Calculated properties

[r2SCAN] NaBaOs2O6 (P4/mmm): ρ_calc = 8.64 g/cm^3, formation energy ΔE_cp relative to the most competing phases = 114 meV per atom, cohesive energy per atom = 5.27 eV per atom, total DOS at the Fermi energy = 0.23 per eV per atom
[r2SCAN+U] rhombohedral Rb2Mn2O9Se2 (R3m, rhombohedral): average volume per atom = 14.7 Å3/atom
[r2SCAN] hexagonal PbScLi (P63/mmc, hexagonal): shear modulus G = 47 GPa, E = 111 GPa
[PBE] orthorhombic CuZrGe (Pnma, orthorhombic): shear modulus G = 71.5 GPa, E = 182 GPa
[r2SCAN+U] rhombohedral U3NaO8 (R-3, rhombohedral): average volume per atom = 12.9 Å3/atom
[HSE06] Mg2ZnP2 (P3m1): theoretical band gap = 1.65 eV
[PBE] cubic BiPd6Gd (Fm-3m, cubic): average volume per atom = 17.7 Å3/atom
[PBE] tetragonal Pd2PbO4 (I41/a, tetragonal): net magnetization = 0.00 μB/atom
[r2SCAN] orthorhombic Ir3Mo2B4 (Cmmm, orthorhombic), ISPIN = 1: compression modulus = 317 GPa
[r2SCAN+rVV10] hexagonal BeRbSb (P63/mmc, hexagonal): net magnetization = 0.00 μB/atom
[HSE06] Li4YCl5 (P63/mmc): theoretical band gap = 0.84 eV
[PBE] LiSrSb (Pnma): ΔE_f = -0.97 eV per atom
[r2SCAN+rVV10] rhombohedral Pb3BaI8 (R-3m, rhombohedral): ΔE_f = -1.03 eV per atom
[HSEsol] rhombohedral YNaS2 (R-3m, rhombohedral): theoretical direct band gap = 4.06 eV, ρ_calc = 3.31 g/cm^3, formation energy ΔE_cp relative to the most competing phases = -139 meV per atom
[PBEsol] orthorhombic Ga8Pt3U3 (Immm, orthorhombic): largest site-resolved magnetic moment = 2.33 Bohr magnetons, magnetization = 0.35 T, absolute value of the spin polarization at E_F = 77 %, FM stabilisation energy against the most favourable competing order = 15 meV per magnetic atom
[r2SCAN+rVV10] monoclinic ReCl4 (P2/m, monoclinic): net magnetization = 0.00 μB/atom
[PBEsol+DMFT at 600 K] orthorhombic TiNa2Cl4 (Pbam, orthorhombic): share of the density of states projected onto magnetic ions at the poorer edge of that gap = 92 %
[r2SCAN] hexagonal Au5K2Cs (P63/mmc, hexagonal): net magnetization = 0.00 μB/atom
[r2SCAN+U] tetragonal FeZn2O3 (I-4m2, tetragonal): theoretical direct band gap = 0.34 eV
[PBE] orthorhombic TiLi2Cs2Te4 (Ibam, orthorhombic): ΔE_f = -1.00 eV per atom
[r2SCAN+rVV10] orthorhombic ordered Ba0.5Sr0.5I2 (P212121, orthorhombic): net magnetization = 0.00 μB/atom
[r2SCAN+U+rVV10] monoclinic Sr3Mn2O7H2 (C2, monoclinic): theoretical band gap = 1.65 eV
[r2SCAN] orthorhombic BaNaH3 (Imma, orthorhombic): average volume per atom = 15.9 Å3/atom
[r2SCAN+U] orthorhombic Mn3P2O8 (Cmce, orthorhombic): largest site-resolved magnetic moment = 4.24 Bohr magnetons, magnetization = 0.00 T, FM stabilisation energy against the most favourable competing order = -40.1 meV per magnetic atom